crystal	symmetry	method	remark	magnetization M [μ_B/atom]
AlSbO3	R-3, no. 148	HSE06+D3	-	0.00
Mn3N	P6322, no. 182	r2SCAN	-	0.00
CrAu4	I4/m	r2SCAN	-	0.00
Tl2P2S6	Immm, no. 71	r²SCAN+rVV10	-	0.00
Sr2Mn(CO3)F5	P21/c, no. 14	r²SCAN+U	the magnetic order is undecided	0.33
Sb4Te2S	R-3m, no. 166	vdW-DF-cx	-	0.00
Sc5Tc2C7	Cmmm, no. 65	r2SCAN	-	0.00
PdPtTe	P4/nmm	r²SCAN+rVV10	-	0.00
CsPd2Sb	Pmmn, no. 59	r²SCAN+rVV10	-	0.00
TiTa4W3	R3m, no. 160	r2SCAN	-	0.00
Y2TiN2	R-3m	r2SCAN	-	0.00
NaNb2Te4	P3m1, no. 156	r²SCAN+rVV10	the magnetic order is undecided	0.05
MgHgZn2S4	I-42m	r²SCANh	-	0.00
Hf6CoGa2	P-62m, no. 189	r2SCAN	the magnetic order is undecided	0.04
Pb4As3	R-3m, no. 166	rev-vdW-DF2	-	0.00
Nb9O21(AsO4)	I-4	r2SCAN	-	0.00
La4HfN5	C2/m	r2SCAN	-	0.00
sulvanite Cu3VS4	P-43m, no. 215	r2SCAN	-	0.00
Ga4GeO7	Pmn21, no. 31	r2SCAN	-	0.00
Y6P5	C2/m, no. 12	r2SCAN	-	0.00
Ni6BeSi	P4/mmm, no. 123	r2SCAN	-	0.24
ZrTaC2	R-3m	r2SCAN	-	0.00
BaAg2O4	I41/a, no. 88	r²SCAN+U	-	0.00
CaLaSi4	I-4m2	r2SCAN	-	0.00